Computed values

Hg4SeF2 in Fmm2 | r2SCAN+D4 | density ρ: 9.99 g/cm3 | E_hull (compound itself excluded from the hull): 45 meV per atom